First-principles data

When a substitutional Se dopant (Se$_\text{Si}$) in diamond cubic silicon (charge +1, spin 1/2, about Td symmetry, nucleus: Se with 4 Si at 2.51 to 2.54 Å, part of the defect, 2.51 Å from the atom with the most spin) is calculated with PBEsol on HSE06 geometries, the net spin on the atom (in its Voronoi cell) is 0.039 electrons.
We ran DD-PBE0 on HSE06 geometries on a vacancy–vacancy defect pair (V$_\text{C}$–V$_\text{C}$) in 3C-silicon carbide (3C polytype, charge +1, spin 1/2, about Cs symmetry, nucleus: Si with 2 C at 2.02 Å and 3 Si at 2.38 to 2.63 Å, 2.63 Å from the atom with the most spin) and found that its net spin on the atom (in its Voronoi cell) is 0.104 electrons.